Computed values

Crystal; Space group; System; Theory; Result
AlCoMnB₂; Amm2; (010) surface, 8.7 Å thick film; r²SCAN; surface energy 3.13 J/m2
ordered Cd₀.₅Zn₀.₅S; F-43m; -; HSE; "calculated widest gap near the Fermi level 2.463 eV; calculated gap between filled and empty levels 2.463 eV"
Ag₂RhSr₄; C2/m; (110) surface, 13.2 Å thick film; HSE; calculated band gap 0.00 eV
CaCO₃-IIIb; P-1; -; LDA; calculated smallest direct gap 4.892 eV